First-principles data

Crystal; Symmetry; Case; Theory; Remark; Result
layered perovskite MoO4Sr2; -; ε_[100] = +2.4%, uniaxial; GGA-PBEsol; -; volume 14.0 Å³ per atom
CdZn2SeTe2; Cm; +1.2% biaxial strain in the (010) plane; r2SCAN meta-GGA; -; volume 28.9 Å³ per atom
Mo5N6Ta; C2/m, monoclinic; -; PET-MAD-S 1.6 (machine-learned potential); -; bulk modulus 282 GPa
CGaGeV; P3m1, trigonal; at a pressure of 3 GPa; GGA-PBEsol; doubtful; largest spin moment on one atom 0.763 μB
CGeSi10; Cm, monoclinic; under +2.25% shear between [010] and [001]; r2SCANh; -; computed smallest direct gap 0.565 eV
NiCu; P-6m2; -; GGA-PBEsol; -; formation energy 0.02 eV per atom
AlN; -; uniaxial strain ∥ [11-20]: +3%, transverse dimensions constant; r2SCAN meta-GGA; -; electron effective mass 0.30 electron masses
CsCl-type RuSc; -; -; PET-OMat-S (machine-learned potential); -; "longitudinal speed of sound in a polycrystal 5.175 km/s; transverse speed of sound in a polycrystal 2.463 km/s; elastic Debye temperature 323.6 K"
AlCNb2 MAX phase; P63/mmc, hexagonal; at a pressure of 6 GPa; GGA-PBE; -; volume 14.2 Å³ per atom
BiIn; Pmmn, orthorhombic; -3% isotropic strain within the (001) plane; WC; -; density of states at the Fermi level 0.458 states/eV per atom
Cu4Ni; C2/m, monoclinic; +3% equibiaxial strain in (001), other strain components zero; PET-OMAD-S (machine-learned potential); -; "energy relative to the unstrained cell 20.87 meV/atom; mean in-plane stress, positive in tension 9.311 GPa"
Ga2InSb3; P3m1, trigonal; at a pressure of 1.5 GPa; rSCAN; doubtful: the gap is so narrow that the bands may be crossed or inverted; computed smallest direct gap 0.107 eV